Computed values

Crystal, Space group, System, Method, Remark, γ_surf [J m⁻²]
orthorhombic RhBi3 intermetallic, Pnma, (001) facet, r2SCAN+rVV10, -, 0.4
KCu6O8, C2/m, (40-1) surface, r2SCAN+U+rVV10, may be polar, 0.4